First-principles data

SnSe [Pm-3m]
functional: HSE06 hybrid DFT
formation energy: -0.11 eV/atom
experimental value: SnSe (SOL-B): formation enthalpy = -22.6 kcal/mol (298 K)

MgLa2Li3Al4 [P-4m2]
functional: r2SCAN meta-GGA
formation energy: -0.17 eV/atom

AuSbSe [C2/m]
functional: HSE06 hybrid DFT
remark: doubtful: it includes the strain energy of another functional's geometry
formation energy: -0.10 eV/atom

Ga3Al2P3As2 [R3m]
functional: GGA-PBEsol
formation energy: -0.42 eV/atom

Fe2Mn3Ni2 [Imm2]
functional: MACE-MPA-0 (machine-learned potential)
formation energy: 0.02 eV/atom

Cd3Pu [Pm-3m]
functional: DFT-LDA
remark: not the ground state
formation energy: 0.09 eV/atom

Sn3Ni2 [P-3m1]
functional: GGA-PBEsol
formation energy: -0.12 eV/atom

Ir7Mo [P-6m2]
functional: PET-OMat-S (machine-learned potential)
formation energy: -0.13 eV/atom